AM05 run on Rb2MoCl4Br2 (I4/mmm) finished: density of states within about 0.2 eV of the Fermi level = 0.690 states/eV per atom, spin polarisation near the Fermi level = 100 %, largest spin moment on one atom = 1.662 μB